| compound | space group | case | method | remark | result |
|---|---|---|---|---|---|
| gas-phase dissociative ionization e⁻ + BMe2(OH2) → BMe2⁺ + H2O + 2 e⁻ | - | - | B2GP-PLYP-D3(BJ)//ωB97X-D3(BJ) | not checked against measurements | thermodynamic energy threshold E_thr at 0 K 6.14 eV |
| wurtzite beryllium monoxide | #186 | Ni replacing Be (Ni_Be) | r2SCAN with HSE06 band edges | such peaks were too low in GaN; this method missed its lab check on levels | free-to-bound emission peak (radiative hole capture, initial q = -1) 4.67 eV |